First-principles data

formula	system	method	remark	result
vacant O site near the boundary between non-crystalline HfO2 and non-crystalline SiO2	1.2 Å into the amorphous HfO2 from interface 1	DFT-HSE06	one site in one model; a metastable level; a nearby site is lower; a lower state of another sort isn't counted; a lower structure may be missing; this method missed its lab check	(+2/+1) charge transition level above the VBM of amorphous HfO2 3.97 eV
hydrogen interstitial close to the amorphous HfO2/amorphous Al2O3 interface	0.8 Å into the amorphous Al2O3 from interface 2, bonded to 1 O at charge +1, bonded to 2 Hf at charge -1	DFT-r2SCAN	one site in one model; not converged with the cell's size; its depth differs with its charge; the same calculation in HSE06 missed its lab check	(+1/-1) charge transition level above the VBM of amorphous HfO2 2.53 eV